Computed values

## B1 MgO, missing Mg atom paired with Al replacing Mg (v_Mg–Al_Mg), charge 0, spin 1/2, about Cs symmetry, nucleus: Mg with 6 O at 2.03 to 2.15 Å, 2.15 Å from the atom with the most spin, mean of 2 alike
DD-PBE0 on HSE06 geometries results
remark: HSE06, which gave the structure, may spread the hole too far; its structure isn't quite that of the measured centre
C_Q(²⁵Mg): 4.38 MHz
Voronoi spin population of the atom: -0.005 electrons